First-principles data

Task: estimate the r²SCAN result for the bound B–vacancy pair, with the vacancy on the Si site, in cobalt silicide (CoSi) [No. 198] (B next to 7 Co and 6 Si) (remark: not checked against measurements).
Answer: vacancy trapping energy of interstitial boron neglecting zero-point energy (positive when trapping is favorable) 4.05 eV and interstitial B–vacancy binding energy including zero-point energy (positive = attractive) 4.12 eV

Q: What does RPBE on rescaled r2SCAN geometries give for B trapped at a vacancy in Zr [P63/mmc] (B next to 6 Zr) (remark: not checked against measurements; a site further from the vacancy may bind it more)?
A: The vacancy trapping energy of interstitial boron neglecting zero-point energy (positive when trapping is favorable) is -0.03 eV and the trapping energy of interstitial boron at the vacancy (positive if trapping is favourable, including r2SCAN zero-point energy) is -0.03 eV.

Task: estimate the r2SCAN+rVV10 on rescaled r2SCAN geometries result for the bound B–vacancy pair, with the vacancy on the N site, in tungsten nitride (WN) [No. 221] (B next to 6 W) (remark: not checked against measurements; a site further from the vacancy may bind it more).
Answer: vacancy trapping energy of interstitial boron neglecting zero-point energy (positive when trapping is favorable) -0.04 eV and trapping energy of interstitial boron at the vacancy (positive if trapping is favourable, including r2SCAN zero-point energy) -0.04 eV

Q: What does r2SCAN on rescaled RPBE geometries give for B trapped at a vacancy in Fe [Im-3m] (ferromagnetic, B next to 14 Fe) (remark: not checked against measurements; this functional tends to overestimate metals' moments)?
A: The vacancy trapping energy of interstitial boron neglecting zero-point energy (positive when trapping is favorable) is 2.04 eV and the energy released on trapping interstitial boron at the vacancy (positive if exothermic, with RPBE zero-point correction) is 2.13 eV.

Task: estimate the PBEsol on rescaled r2SCAN geometries result for B trapped at a vacancy of Pd in Pd2Si [P-62m] (the lowest of the inequivalent Pd sites, B next to 2 Si and 4 Pd) (remark: not checked against measurements; a site further from the vacancy may bind it more).
Answer: vacancy trapping energy of interstitial boron neglecting zero-point energy (positive when trapping is favorable) -0.06 eV and trapping energy of interstitial boron at the vacancy (positive if trapping is favourable, including r2SCAN zero-point energy) -0.06 eV